First-principles data

When RbTl3F6 (P21/c, #14) is calculated with DFT (r2SCAN), the fluorine 2p occupation number per atom is 5.6 and the centroid of the occupied F 2p PDOS (E_VBM = 0) is -2.34 eV.